Simulation summary

SnFeAgSe4 [Imma, #74] by SevenNet-0 (machine-learned potential) → mean atomic volume 23 Å³ per atom